Calculated properties

DFT (r2SCAN) gives a (0 1 0)-oriented Bi2InS4Cl surface (C2/m, No. 12) (film thickness 5.8 Å) a surface energy of 0.58 J m-2.

DFT (r2SCAN) gives a (0 0 1)-oriented InP surface (P42/mnm, No. 136) (film thickness 6.2 Å) a surface energy of 0.74 J m-2. When InP (F-43m) is measured, the surface energy is 0.86 J/m² (single crystal, (110) face, indentation bend fracture).

DFT (PBEsol) predicts that a (0 0 1)-oriented Pd8Al surface (I4/mmm, No. 139) (film thickness 7.7 Å) has a surface energy of 1.93 J m-2.

BEEF-vdW gives a (3 1 1)-oriented face-centered cubic Pt surface (film thickness 3.5 Å) a surface energy of 1.78 J m-2. When Pt (Fm-3m) is measured, the mean surface energy is 2.28 J/m² (at the melting point).

DFT (PBEsol) gives a (1 0 1)-oriented Zr4NiCu surface (P4/mcc, No. 124) (film thickness 4.0 Å) a surface energy of 1.90 J m-2.

PET-OMat-S (machine-learned potential) predicts that a (1 1 0)-oriented Mo2IrCo surface (P4/mmm, No. 123) (film thickness 3.8 Å) has a surface energy of 2.78 J m-2.

EAM (force field) gives a (11-20)-oriented Co2PdNi4 surface (R-3m, No. 166) (film thickness 5.0 Å) a surface energy of 1.96 J m-2.

vdW-DF2 predicts that the (001) surface of CaPdIn2 (Cmcm) (11.6 Å film) (remark: doubtful: it includes the strain energy of another functional's geometry) has a surface energy of 0.62 J m-2.

hybrid DFT (HSE06) predicts that a (1 1 0)-oriented CrPd4 surface (I4/m, No. 87) (film thickness 4.3 Å) (remark: not the ground state; doubtful: it includes the strain energy of another functional's geometry) has a surface energy of 1.55 J m-2.

HSE12 predicts that a (10-10)-oriented Ba2Pt4InSn surface (P-3m1, No. 164) (film thickness 4.0 Å) (remark: doubtful: it includes the strain energy of another functional's geometry) has a surface energy of 1.09 J m-2.

DFT (PBEsol) gives a (1 0 1)-oriented Mg4HfAg5 surface (P4/mmm, No. 123) (film thickness 6.3 Å) a surface energy of 1.30 J m-2.

DFT (PBEsol) gives the (10-11) surface of Cu2HfP2 (P-3m1) (8.6 Å film) a surface energy of 1.85 J m-2.

DFT (PBEsol) gives a (1 0 1)-oriented SrMnSb2 surface (P4/nmm, No. 129) (film thickness 8.1 Å) (remark: not the ground state) a surface energy of 0.50 J m-2.

SCAN predicts that a (1 0 0)-oriented Y2Sc3GaN6 surface (C2/m, No. 12) (film thickness 20.6 Å) (remark: doubtful: it includes the strain energy of another functional's geometry) has a surface energy of 0.97 J m-2.

DFT (PBEsol) predicts that a (1 0 0)-oriented V3C surface (Pmmn, No. 59) (film thickness 6.2 Å) has a surface energy of 2.91 J m-2.

hybrid DFT (HSE06) gives a (0 1 0)-oriented SrBiO2Br surface (P21/m, No. 11) (film thickness 4.2 Å) a surface energy of 0.38 J m-2.

r²SCAN+SOC gives a (11-20)-oriented Al5As3Sb2 surface (R3m, No. 160) (film thickness 6.2 Å) (remark: doubtful: it includes the strain energy of another functional's geometry) a surface energy of 0.74 J m-2.

r²SCAN+rVV10 predicts that a (1 1 0)-oriented Rb2KCoH6 surface (Fm-3m, No. 225) (film thickness 11.7 Å) (remark: doubtful: it includes the strain energy of another functional's geometry) has a surface energy of 0.53 J m-2.

PET-OMat-S (machine-learned potential) predicts that a (11-20)-oriented IrRh2Ni2Al5 surface (R3m, No. 160) (film thickness 6.2 Å) has a surface energy of 1.58 J m-2.

HISS gives a (11-20)-oriented Ba2SrZn2Ga2 surface (R-3m, No. 166) (film thickness 11.2 Å) (remark: doubtful: it includes the strain energy of another functional's geometry) a surface energy of 0.62 J m-2.

hybrid DFT (HSE06) gives a (1 1 1)-oriented Y6In2N surface (Fm-3m, No. 225) (film thickness 5.5 Å) (remark: doubtful: it includes the strain energy of another functional's geometry) a surface energy of 1.04 J m-2.

DFT (PBEsol) gives a (11-20)-oriented Hf3O surface (P6322, No. 182) (film thickness 11.0 Å) a surface energy of 2.57 J m-2.

vdW-DF2 predicts that a (1 0 0)-oriented La2PdO2 surface (I4/mmm, No. 139) (film thickness 7.9 Å) (remark: doubtful: it includes the strain energy of another functional's geometry) has a surface energy of 0.84 J m-2.

DFT (r2SCAN) gives the (11-20) surface of YCuSi (P-6m2) (16.3 Å film) a surface energy of 1.70 J m-2.

HISS gives a (0 1 0)-oriented FrHPo surface (Amm2, No. 38) (film thickness 6.2 Å) a surface energy of 0.15 J m-2.

DFT (r2SCAN) predicts that a (1 1 0)-oriented Ta5Rh4Pt surface (P4/mmm, No. 123) (film thickness 6.0 Å) has a surface energy of 2.76 J m-2.

hybrid DFT (HSE06) gives a (0 1 0)-oriented ScO2 surface (C2/m, No. 12) (film thickness 6.7 Å) a surface energy of 1.42 J m-2.

r²SCAN+SOC predicts that a (1 1 0)-oriented TiTa2 surface (I4/mmm, No. 139) (film thickness 11.6 Å) has a surface energy of 2.33 J m-2.

r²SCAN+rVV10 predicts that the (001) surface of ZrNiGe (Pnma) (7.3 Å film) has a surface energy of 2.69 J m-2.

DFT (LDA) predicts that a (0 1 0)-oriented NpPt surface (Cmcm, No. 63) (film thickness 5.1 Å) has a surface energy of 1.39 J m-2.

DFT (PBEsol) predicts that the (110) surface of WSnS3Se (Imm2) (15.3 Å film) has a surface energy of 0.28 J m-2.

r²SCAN+D3(BJ) gives a (1 0 0)-oriented ScHfIr2 surface (I4/mmm, No. 139) (film thickness 8.8 Å) (remark: doubtful: it includes the strain energy of another functional's geometry) a surface energy of 2.34 J m-2.